Calculated properties

crystal, symmetry, case, method, remark, result
Na2SrSiS3Se, "Cm, No. 8", -, DFT (PBEsol), -, mean distance from the Na site to its 5 nearest neighbours 2.900 Å
CdMgS2, Pmn21, +2.4% uniaxial strain along [001], optB88-vdW, -, volume 24.3 Å³/atom
MoHfSi2C4, "P3m1, No. 156", -1% biaxial strain in the (0001) plane, DFT (PBEsol), without LO-TO splitting, highest zone-center phonon frequency 883 cm-1
Zr2BaNaO6, "P4/mmm, No. 123", -, DFT (r2SCAN), -, density 4.992 g/cm³; mean distance to the nearest neighbour 2.259 Å; lattice constant a 5.905 Å; lattice constant c 4.186 Å; mean distance from the Zr site to its 6 nearest neighbours 2.090 Å